PBEsol on HSE06 geometries predicts that a substitutional C impurity at the O site adjacent to a substitutional Li impurity at the Ga site in monoclinic Ga$_2$O$_3$ (charge +1, spin 1/2, on the Ga site with 6 O at a mean 2.00 Å and the O site with 4 Ga at a mean 2.01 Å, about Cs symmetry, nucleus: O with 4 Ga at 1.85 to 2.09 Å, 3.87 Å from the atom with the most spin, mean of 2 alike) (remark: this charge is never the stable one) has an isotropic hyperfine parameter a for ¹⁷O of -7.06 MHz, an anisotropic ¹⁷O hyperfine coupling constant b (A∥ = a + 2b) of -1.28 MHz, an e²qQ/h for ¹⁷O of -2.75 MHz and a Voronoi atomic spin population ρ of 0.008 electrons.
PBEsol on HSE06 geometries gives Si on Hf's site next to a vacancy of O in HfZrO4 (Pc) (polar orthorhombic phase, Hf and Zr in alternate (001) planes, charge -1, spin 1/2, on the O site with 2 Hf and 1 Zr at a mean 2.11 Å, about C1 symmetry, nucleus: O with 2 Zr at 2.07 to 2.12 Å and 1 Hf at 2.13 Å, 2.77 Å from the atom with the most spin) an isotropic hyperfine parameter a for ¹⁷O of -24.6 MHz, an anisotropic ¹⁷O hyperfine coupling constant b (A∥ = a + 2b) of -2.90 MHz and a Voronoi atomic spin population ρ of 0.031 electrons.